crystal  symmetry  case  theory  change in total magnetization of the cell upon insertion of one Cu atom [Bohr magnetons]
Sc$_3$AlTe$_4$Se$_2$  I4$_1$/amd, tetragonal  Cu interstitial defect  r2SCAN+rVV10  0.00
Mg2Sc7InTiTe14Se2  R3m  interstitial Cu  r2SCAN+rVV10  0.94